Computed values

monoclinic ZrO2 (P21/c), Al on Zr's site next to Ta on Zr's site, charge +1, spin 1/2, about C1 symmetry by HSE06 (remark: a lower, rearranged state exists) => net unpaired spin on all aluminum atoms combined -0.01 electrons, net unpaired spin on all oxygen atoms combined 1.03 electrons, net unpaired spin on all tantalum atoms combined 0.00 electrons, net unpaired spin on all zirconium atoms combined -0.03 electrons
amorphous indium gallium zinc oxide with an atomic ratio of In:Ga:Zn = 5:1:6, In atom (neighbours O at 2.13, 2.13, 2.14, 2.15 and 2.22 Å; nearest metal Ga at 3.10 Å; 2.49 Å from the defect) at an O vacancy with one H 4.0 Å away (charge 0; as H on metal; the missing O was bonded to 4 Zn; the metals nearest to the vacant site are Zn at 1.7 Å, Zn at 1.9 Å, Zn at 2.0 Å, In at 2.5 Å and Zn at 3.2 Å) by HSE06 on r2SCAN geometries (remark: a learned potential made the glass; it may ionize in a larger cell; this form is never the stable one in HSE06) => l = 0 component of the spin population in the atom's PAW augmentation sphere 0.005 electrons, α minus β p-electron population in the atom's PAW sphere 0.003 electrons, on-site d spin population (PAW sphere) 0.001 electrons
a-HfO<sub>2</sub> (6.7 OH/nm²), O atom (in C4H13HfN2O; bonded to H and Hf; accepting 2 H bonds from O) of the adsorbed product of the step O-Hf(NMe2)3* + H2O → O-Hf(NMe2)2(OH)* + HNMe2 (earlier: Hf(NMe2)4 binds at O-H and loses NMe2 as HNMe2), at a coverage of 0.84/nm² by HSE06 ΔSCF on r2SCAN+rVV10 geometries (remark: its lab check passed, but had no case like this; one small patch, and a learned potential made the glass; the product may have lower forms) => O 1s BE (vs. E<sub>vac</sub> of the adsorbate-free surface, one-point calibration to experiment) 536.03 eV, O 1s chemical shift referenced to the substrate's own O 1s line 1.68 eV
CH<sub>2</sub>CHCH + O → CH<sub>2</sub>CHC + OH reaction with all species adsorbed on Pt(111) by optB88-vdW//rev-vdW-DF2 (remark: not checked against measurements) => ΔE of reaction with adsorbates at infinite separation -0.04 eV
BN (F-43m, No. 216), C–vacancy complex (C<sub>N</sub>–V<sub>B</sub>), charge -1, spin 1/2, about Cs symmetry, nucleus: N with 4 B at 1.55 to 1.59 Å, 2.48 Å from the atom with the most spin, mean of 2 alike by DD-PBE0 on HSE06 geometries => ¹⁴N Fermi contact hyperfine constant 4.78 MHz, ¹⁴N anisotropic hyperfine constant b (A∥ = a + 2b) 1.69 MHz, ¹⁴N quadrupole coupling constant e²qQ/h 0.04 MHz, spin-up minus spin-down electron count in the atom's Voronoi cell 0.026 electrons
bare β-Ga<sub>2</sub>O<sub>3</sub>(010), ordered monolayer of the alcohol C8H18O (R-OH → RO* + H*, R = octyl, H* on a surface anion), coverage 2.91 molecules nm⁻², 2 per surface cell by rev-vdW-DF2 (remark: this kind of calculation missed its lab check; such tilts were far too large; includes a rearrangement of the surface) => average chain tilt angle with respect to the surface normal 59.5 degrees
Ta(110) clean surface, reaction H2O → OH* + H* (dissociative adsorption), surface cell area 1.23 nm² by rev-vdW-DF2//r2SCAN+rVV10 (remark: r2SCAN+rVV10 missed its lab check on barriers) => transition-state energy relative to the adsorbed state 0.15 eV, saddle-point energy relative to the separated reactants -0.53 eV, backward reaction barrier 2.48 eV
gaseous SbMe2(NEtMe)⁺, doublet, cation of: (ethylmethylamido)dimethylantimony by ωB97X-D3(BJ) => Hirshfeld charge on Sb 0.50 e, charge per CH3 ligand (Hirshfeld) 0.01 e, Hirshfeld partial charge on the ethylmethylamino group 0.47 e, Hirshfeld spin population on the Sb atom 0.08, Hirshfeld spin on each CH₃ ligand 0.02, sum of Hirshfeld atomic spin populations over the ethylmethylamido ligand 0.86
α-Al<sub>2</sub>O<sub>3</sub>, C–Ge complex (C<sub>Al</sub>–Ge<sub>Al</sub>), charge -1, spin 1/2, about C3 symmetry, nucleus: O with 4 Al at 1.89 to 2.00 Å, 2.67 Å from the atom with the most spin, mean of 3 alike by HSE06 (remark: this charge is never the stable one) => ¹⁷O A-tensor eigenvalue of smallest magnitude -30.1 MHz, ¹⁷O principal hyperfine coupling constant (middle by magnitude) -30.2 MHz, oxygen-17 hyperfine interaction tensor eigenvalue farthest from zero -49.4 MHz, core correction A<sub>1c</sub> to the ¹⁷O Fermi-contact hyperfine coupling 4.48 MHz
reaction MoH2Cp2* → MoH2(Cp)* + (Cp)* on Si-terminated tetragonal MoSi2(112) precovered with 6.1 Cl per nm², 1.65 nm² surface supercell by harmonic transition-state theory on rev-vdW-DF2 (remark: this method missed its lab check on clean surfaces' barriers; the surface itself rearranges; includes a transfer of charge that depends on the cell, and is probably overstated; the layer rearranges into a higher form than its reference, and a lower one may exist; the search may have missed a lower arrangement of the layer; may include a further rebuilding of the surface; DFT didn't follow the whole path; may be too fast, as any rise to the separated fragments isn't counted) => log10 of the rate constant of the forward reaction in s⁻¹ at 200 °C -16.0, log10 of the rate constant of the forward reaction in s⁻¹ at 300 °C -11.0, log10 of the rate constant of the forward reaction in s⁻¹ at 400 °C -7.5
WSi<sub>2</sub> (I4/mmm, No. 139), freestanding (110) thin film (t = 4.09 nm), 18-atomic-layer-thick film by RPBE on rescaled r2SCAN geometries => DOS at E<sub>F</sub> 0.220 states/(eV atom)
IrAl (Pm-3m), V migration by the vacancy mechanism, on Ir's site, paired with a vacancy of Ir by PBEsol on r2SCAN geometries (remark: not checked against measurements) => vacancy–solute binding energy, positive for attraction 0.04 eV